Simulation summary

At the r2SCAN + spin-orbit coupling level, barium chromium hydride (Ba3Cr2H12) (No. 164) shows a magnetocrystalline anisotropy energy per unit volume of -0.028 MJ/m³ and a magneto-crystalline anisotropy energy E_MCA of -0.021 meV per magnetic atom.